DFT results

cubic antiperovskite Ba3SnO; MACE-MPA-0 (machine-learned potential); bulk modulus K 40 GPa
Sc4Mn2Fe2Si3Ge (Pm, #6), (010) biaxial strain, ε = +1.5%; HSE06 hybrid DFT; net magnetic moment μ 1.1 Bohr magnetons per atom
SrLa2PbO6 (R-3, #148); r2SCAN meta-GGA; average volume per atom 17 Å^3/atom
LuRu2GeSi (I4mm, #107), fixed LaRu2GeSi cell; r2SCAN meta-GGA; theoretical energy gap 0.0 eV